Computed values

Compound & Space group & Functional & Result \\
\hline
Zr$_{3}$Mo$_{2}$Ga$_{3}$B(10$\bar{1}$0) slab & P6$_{3}$/mcm & DFT (PBEsol) & vacuum work function 4.96 eV \\
Ca3Pd12Ag & Im-3m & r2SCAN meta-GGA & elastic shear modulus 36 GPa; Young's modulus E 98 GPa \\
CsIn$_{2}$Te$_{4}$ & P$\bar{1}$ & r2SCAN+rVV10 & formation energy per atom -0.54 eV/atom \\
Ni5Ga2P & Cmmm & r2SCAN meta-GGA & formation energy per atom -0.30 eV/atom \\